| formula | space group | method | remark | result | expt. |
|---|---|---|---|---|---|
| cubic Mn2CrGe | Fm-3m | r²SCAN | - | Curie-Weiss temperature θCW -1810 K | - |
| hexagonal Eu7H12Cl2 | P-6 | r2SCAN+U | - | Curie-Weiss temperature θCW 4.3 K | - |
| tetragonal BaFe2C2 | I4/mmm | r²SCAN | The state that began with all its spins parallel has moments of quite other sizes, and lies 55 meV per spin above this order in r2SCAN, which is far less than in the model. So its spins don't follow the model, and none of these values can be relied on | Curie-Weiss temperature θCW -770 K | - |
| brownmillerite-type Ca2Cr2O5 | - | r²SCAN | - | Curie-Weiss temperature θCW -105 K | - |
| monoclinic La3Co2Sn3 | C2/m | r²SCAN | - | Curie-Weiss temperature θCW -12 K | - |
| orthorhombic WMnP | Pnma | r²SCAN | - | Curie-Weiss temperature θCW 7.6 K; spin-wave velocity along the slowest direction 38 km s⁻¹ | - |
| hexagonal CaMnAl9 | P63/mmc | r²SCAN | With all its spins parallel, the crystal lies 42 meV per spin above this order in r2SCAN, which is far more than in the model. So its spins don't follow the model, and none of these values can be relied on | Curie-Weiss temperature θCW 77 K | - |
| EuHgSn | P63mc | r2SCAN+U | - | Curie-Weiss temperature θCW -12 K | - |
| rhombohedral Ti3NbS6 | R-3 | r²SCAN | - | Curie-Weiss temperature θCW 1.7 K | - |
| rhombohedral Mg8Mn3O11 | R-3m | r²SCAN | - | Curie-Weiss temperature θCW -362 K | - |
| monoclinic Eu2GeS4 | P21/m | r2SCAN+U | - | Curie-Weiss temperature θCW 0.77 K | - |
| orthorhombic GdZnInSe3 | Cmcm | r2SCAN+rVV10 | - | Curie-Weiss temperature θCW -9.0 K | - |
| cubic TiTaMn4 | F-43m | r²SCAN | - | Curie-Weiss temperature θCW -281 K | - |
| orthorhombic ordered Hf0.5Zr1.5Co | Fmm2 | r²SCAN | - | Curie-Weiss temperature θCW -38 K | - |
| tetragonal BaMn4O8 | I4/m | r²SCAN | - | Curie-Weiss temperature θCW 329 K | - |
| cubic NaEuHgSb | F-43m | r2SCAN+U | - | Curie-Weiss temperature θCW -12 K | - |
| hexagonal YbCo6Ge6 | P6/mmm | r²SCAN | The state that began with all its spins parallel has moments of quite other sizes, and lies 7.1 meV per spin above this order in r2SCAN, which is far less than in the model. So its spins don't follow the model, and none of these values can be relied on | Curie-Weiss temperature θCW -0.46 K | - |
| HfTaMn | Imma | r²SCAN | - | Curie-Weiss temperature θCW 281 K | - |
| cubic Cu3MgFe4O12 | Im-3 | r²SCAN | - | Curie-Weiss temperature θCW -248 K | - |
| orthorhombic Ni3VTe2S2 | Cmm2 | r²SCAN | - | Curie-Weiss temperature θCW 113 K | - |
| monoclinic ZrCrFe | C2/m | r²SCAN | - | Curie-Weiss temperature θCW -282 K; spin-wave stiffness 818 meV Å²; Aex 13 pJ/m | - |
| tetragonal Y2ZrCo2 | P4/mbm | r²SCAN | - | Curie-Weiss temperature θCW 207 K | - |
| Ba6Mn5O16 | Cmce | r²SCAN | - | Curie-Weiss temperature θCW -279 K; total magnon bandwidth W_mag 55 meV; max. magnon speed 12 km s⁻¹; spin-wave velocity along the slowest direction 3.6 km s⁻¹ | - |
| cubic europium titanium oxide (EuTiO3) | Pm-3m | r2SCAN+U | - | Curie-Weiss temperature θCW 12 K | Curie-Weiss temperature 3.8 K (perovskite) |